Relaxed structures from a DFT study of Ca on Ga's site next to Sn on Ga's site in Ga2O3 (C2/m)

They can include metastable forms and reference structures, such as a clean host or a free molecule. Learned potentials proposed many of the starting structures, and made any amorphous part.

A periodic cell (CaGa66O102Sn, charge +1, net moment 1 μB), relaxed in HSEsol:
170
Lattice="-3.3306 -4.5281 -11.1936 -1.3762 -12.0749 5.5968 -10.7897 6.0374 -5.5968" pbc="T T T"
Ga -13.421 1.503 -15.151
O -12.938 -4.539 -13.385
O -12.977 -1.507 -13.388
O -12.953 1.514 -13.39
Ga -10.107 -3.018 -12.843
Ga -10.09 0.005 -12.846
O -9.113 -4.523 -12.571
O -9.125 -1.513 -12.55
Ga -13.295 -6.046 -12.235
Ga -13.281 -3.026 -12.243
Ga -13.289 0.009 -12.242
O -5.346 -4.528 -11.557
O -11.436 -3.015 -11.557
O -11.424 0.003 -11.556
O -11.418 -6.057 -11.546
O -13.469 -7.551 -10.858
O -7.38 -6.037 -10.869
O -13.475 -4.531 -10.858
O -13.464 -1.506 -10.854
O -7.39 -3.033 -10.834
Ga -11.64 -10.583 -10.168
Ga -5.513 -6.021 -10.164
Ga -11.611 -4.513 -10.172
Ga -5.494 -3.017 -10.169
Ga -11.597 -1.499 -10.164
Ga -11.601 1.51 -10.154
Ga -11.599 -7.545 -10.142
O -9.728 -4.5 -9.878
O -3.622 -6.043 -9.832
O -9.717 -1.504 -9.828
O -9.711 1.501 -9.848
Ga -8.731 -9.124 -9.696
O -9.662 -7.562 -9.685
Ga -8.702 -5.978 -9.582
Ga -8.725 -3.009 -9.547
Ga -8.731 -0.002 -9.533
O -11.968 -12.079 -9.002
O -11.998 -9.08 -9.048
O -5.876 -7.531 -8.999
O -11.993 -6.016 -9.049
O -5.822 -4.512 -9.032
O -11.982 -3.002 -9.02
O -5.856 -1.53 -8.995
O -11.964 0.005 -9.002
O -11.954 3.021 -9.008
O -7.957 -9.452 -8.031
O -8.121 -5.767 -7.898
O -8.27 -12.152 -7.761
O -8.28 -2.944 -7.785
O -8.268 0.022 -7.777
Ga -11.593 -9.081 -7.276
Ga -5.312 -7.547 -7.264
Ga -11.593 -6.013 -7.273
Ga -5.395 -4.513 -7.28
Ga -11.517 -3.002 -7.261
Ga -11.477 3.029 -7.256
Ga -5.408 -13.585 -7.248
Ga -5.38 -10.57 -7.187
Ga -5.405 -1.509 -7.236
Ga -11.5 0.011 -7.239
O -4.405 -12.081 -6.986
O -10.476 -10.536 -7.018
O -4.38 -9.076 -6.971
O -10.726 -7.549 -7.012
O -10.552 -4.523 -6.988
O -10.496 4.535 -6.97
O -4.405 -6.009 -6.946
O -4.417 -3.013 -6.949
O -10.531 -1.499 -6.939
O -10.512 1.514 -6.947
Ca -8.611 -7.595 -6.839
Ga -8.659 -4.456 -6.679
Ga -8.607 -13.639 -6.613
Ga -8.6 -10.694 -6.565
Ga -2.531 -3.021 -6.633
Ga -8.628 -1.47 -6.628
Ga -8.611 1.529 -6.639
O -6.704 -4.468 -5.952
O -6.718 -13.602 -5.941
O -6.7 -10.625 -5.917
O -12.848 -9.087 -5.932
O -6.557 -7.593 -5.888
O -12.855 -6.01 -5.925
O -6.735 -1.488 -5.946
O -6.738 1.515 -5.945
O -2.681 -4.533 -5.253
O -8.779 3.015 -5.251
O -8.765 -12.131 -5.214
O -8.723 -9.225 -5.221
O -8.803 -5.905 -5.217
O -8.785 -2.984 -5.241
O -2.691 -1.511 -5.242
O -8.782 0.009 -5.238
Ga -12.975 -7.55 -4.565
Sn -6.879 -6.034 -4.578
Ga -6.894 -2.946 -4.571
Ga -6.904 0.024 -4.555
Ga -6.915 3.019 -4.552
Ga -6.867 -12.114 -4.527
Ga -6.869 -9.135 -4.547
O -11.066 -7.558 -4.255
O -4.977 -15.095 -4.24
O -4.97 -12.095 -4.23
O -4.971 -9.078 -4.199
O -4.913 -6.035 -4.176
O -11.121 -4.497 -4.239
O -4.997 -3.012 -4.216
O -11.137 -1.477 -4.199
O -5.011 0.008 -4.235
O -11.105 1.506 -4.207
Ga -10.079 -9.075 -3.975
Ga -10.154 -6.011 -3.952
Ga -10.126 -2.995 -3.955
Ga -4.016 -1.492 -3.958
Ga -10.096 3.016 -3.957
Ga -3.981 -13.599 -3.944
Ga -3.982 -10.591 -3.936
Ga -3.952 -7.586 -3.937
Ga -3.957 -4.489 -3.943
Ga -10.097 0.006 -3.941
O -7.207 -10.61 -3.38
O -7.262 -7.609 -3.371
O -7.219 -4.453 -3.375
O -7.242 -1.485 -3.403
O -7.261 1.517 -3.404
O -3.526 -13.589 -2.18
O -3.535 -10.577 -2.172
O -9.642 -9.053 -2.203
O -3.534 -7.555 -2.167
O -9.623 -6.023 -2.207
O -3.513 -4.519 -2.188
O -9.628 -3.016 -2.205
O -3.535 -1.505 -2.205
O -3.54 1.491 -2.189
Ga -6.773 -10.576 -1.62
Ga -6.774 -7.558 -1.599
Ga -6.767 -4.501 -1.611
Ga -6.772 -1.498 -1.648
O -5.792 -6.031 -1.403
O -11.873 -4.523 -1.382
O -5.79 -12.084 -1.346
O -5.79 -9.061 -1.347
O -5.783 -3.002 -1.313
Ga -9.985 -7.541 -1.066
Ga -3.889 -6.036 -1.059
Ga -3.875 -2.999 -1.066
Ga -3.909 -12.084 -1.024
Ga -3.905 -9.071 -1.03
Ga -9.981 -4.519 -1.048
Ga -3.888 -0.008 -1.046
O -2.043 -9.042 -0.353
O -8.127 -7.553 -0.357
O -2.011 -3.007 -0.355
O -2.026 -6.032 -0.313
O -8.096 -4.516 -0.347
O -10.156 -6.045 0.327
O -4.045 -4.522 0.29
O -4.084 -10.548 0.365
O -4.081 -7.52 0.372
Ga -2.222 -10.564 1.049
Ga -2.221 -7.569 1.004
Ga -2.187 -4.48 1.01
O -6.411 -6.079 1.303
O -6.396 -9.058 1.366
Ga -5.406 -10.56 1.657
Ga -5.404 -7.563 1.678
O -2.531 -12.081 2.188
O -2.565 -9.037 2.189
O -2.654 -5.958 2.254
Ga -2.07 -12.07 3.945

A periodic cell (CaGa66O102Sn), relaxed in HSEsol:
170
Lattice="-3.3306 -4.5281 -11.1936 -1.3762 -12.0749 5.5968 -10.7897 6.0374 -5.5968" pbc="T T T"
Ga -13.417 1.504 -15.145
O -12.946 -4.541 -13.391
O -12.98 -1.512 -13.385
O -12.961 1.511 -13.381
Ga -10.11 -3.022 -12.842
Ga -10.105 -0.006 -12.842
O -9.114 -4.524 -12.567
O -9.129 -1.518 -12.551
Ga -13.303 -6.048 -12.238
Ga -13.304 -3.033 -12.246
Ga -13.303 0.001 -12.236
O -11.427 -6.049 -11.554
O -5.344 -4.528 -11.552
O -11.443 -3.015 -11.561
O -11.44 -0.007 -11.553
O -13.464 -7.553 -10.853
O -7.38 -6.031 -10.854
O -13.479 -4.527 -10.857
O -13.474 -1.513 -10.854
O -7.389 -3.03 -10.833
Ga -11.622 -10.581 -10.16
Ga -5.51 -6.038 -10.155
Ga -11.616 -4.51 -10.177
Ga -5.493 -3.018 -10.171
Ga -11.601 -1.5 -10.169
Ga -11.604 1.51 -10.155
Ga -11.591 -7.543 -10.14
O -9.732 -4.496 -9.876
O -3.615 -6.041 -9.831
O -9.715 -1.499 -9.835
O -9.721 1.498 -9.825
O -9.68 -7.547 -9.737
Ga -8.715 -9.111 -9.573
Ga -8.715 -5.985 -9.573
Ga -8.726 -3.007 -9.55
Ga -8.716 0.002 -9.55
O -12.006 -6.007 -9.053
O -11.973 -12.082 -9
O -12.003 -9.08 -9.046
O -5.861 -7.548 -8.997
O -5.813 -4.516 -9.031
O -11.979 -3 -9.019
O -5.853 -1.524 -9.006
O -11.975 0.003 -9.013
O -11.961 3.02 -9.001
O -8.109 -9.336 -7.908
O -8.126 -5.768 -7.891
O -8.267 -12.139 -7.773
O -8.268 -2.943 -7.79
O -8.255 0.024 -7.788
Ga -5.407 -10.585 -7.254
Ga -11.592 -9.087 -7.274
Ga -5.338 -7.562 -7.254
Ga -11.607 -5.999 -7.279
Ga -5.392 -4.521 -7.278
Ga -11.513 -2.995 -7.258
Ga -11.495 0.013 -7.256
Ga -5.402 -1.508 -7.249
Ga -11.487 3.023 -7.245
O -4.405 -12.088 -6.969
O -10.522 -10.555 -6.979
O -4.399 -9.087 -6.971
O -10.759 -7.538 -7.016
O -10.549 -4.52 -6.988
O -4.418 -3.014 -6.954
O -10.514 -1.496 -6.97
O -10.503 1.514 -6.964
O -10.497 4.528 -6.967
O -4.413 -6.023 -6.946
Ca -8.65 -7.571 -6.77
Ga -8.652 -4.453 -6.676
Ga -8.607 -13.613 -6.618
Ga -8.603 -10.619 -6.631
Ga -2.534 -3.02 -6.625
Ga -8.619 -1.466 -6.636
Ga -8.608 1.524 -6.637
O -6.725 -1.486 -5.951
O -6.714 -13.606 -5.946
O -6.691 -10.623 -5.93
O -12.855 -9.086 -5.926
O -6.56 -7.58 -5.863
O -12.859 -6.005 -5.92
O -6.693 -4.47 -5.946
O -6.73 1.515 -5.945
O -8.761 -2.992 -5.25
O -8.762 -12.116 -5.237
O -8.726 -9.223 -5.17
O -8.799 -5.871 -5.18
O -2.688 -4.531 -5.248
O -2.692 -1.507 -5.234
O -8.772 0.01 -5.245
O -8.77 3.017 -5.246
Ga -6.871 -12.102 -4.557
Ga -6.874 -9.138 -4.555
Ga -12.976 -7.553 -4.562
Sn -6.874 -6.028 -4.556
Ga -6.88 -2.946 -4.572
Ga -6.898 0.026 -4.559
Ga -6.906 3.021 -4.55
O -4.973 -15.093 -4.236
O -4.971 -12.097 -4.221
O -4.976 -9.075 -4.191
O -11.068 -7.564 -4.249
O -4.905 -6.028 -4.172
O -11.113 -4.507 -4.233
O -4.987 -3.005 -4.218
O -11.073 -1.516 -4.25
O -5.006 0.013 -4.226
O -11.078 1.51 -4.24
Ga -10.083 -9.083 -3.951
Ga -10.092 -3.02 -3.957
Ga -10.104 -0.003 -3.951
Ga -10.092 3.015 -3.955
Ga -3.977 -13.596 -3.94
Ga -3.991 -10.589 -3.938
Ga -3.957 -7.585 -3.931
Ga -10.157 -6.02 -3.935
Ga -3.953 -4.483 -3.924
Ga -4.009 -1.487 -3.94
O -7.195 -10.614 -3.381
O -7.256 -7.606 -3.357
O -7.201 -4.442 -3.358
O -7.238 -1.483 -3.407
O -7.257 1.516 -3.405
O -3.529 -13.588 -2.172
O -3.537 -10.574 -2.171
O -9.637 -9.052 -2.185
O -3.535 -7.554 -2.167
O -9.623 -6.033 -2.194
O -3.525 -4.512 -2.169
O -9.62 -3.026 -2.199
O -3.536 -1.506 -2.187
O -3.544 1.497 -2.183
Ga -6.767 -10.576 -1.624
Ga -6.766 -7.56 -1.59
Ga -6.749 -4.502 -1.587
Ga -6.775 -1.498 -1.648
O -5.782 -6.035 -1.404
O -11.866 -4.533 -1.372
O -5.789 -12.086 -1.339
O -5.785 -9.065 -1.34
O -5.777 -2.993 -1.32
Ga -3.91 -12.078 -1.018
Ga -3.895 -9.06 -1.02
Ga -9.984 -7.545 -1.048
Ga -3.881 -6.036 -1.032
Ga -9.974 -4.524 -1.038
Ga -3.877 -3.006 -1.026
Ga -3.888 -0.004 -1.036
O -2.02 -6.034 -0.36
O -2.032 -9.045 -0.35
O -8.119 -7.553 -0.35
O -8.097 -4.52 -0.346
O -2.012 -3.012 -0.342
O -10.15 -6.049 0.336
O -4.056 -4.529 0.333
O -4.082 -10.549 0.371
O -4.069 -7.535 0.364
Ga -2.181 -7.555 1.032
Ga -2.187 -4.534 1.043
Ga -2.215 -10.561 1.051
O -6.401 -6.067 1.298
O -6.391 -9.05 1.368
Ga -5.403 -10.551 1.663
Ga -5.391 -7.547 1.666
O -2.527 -12.084 2.192
O -2.547 -9.053 2.193
O -2.48 -6.055 2.17
Ga -2.065 -9.063 3.947
Ga -2.069 -12.076 3.95
